DFT results

Compound & Space group & Theory & Mean interatomic distance between chlorine and its 4 nearest neighbouring atoms [Å] \\
\hline
Ba1 C1 Cl1 N1 S1 & P2$_{1}$/m & PBEsol & 3.147 \\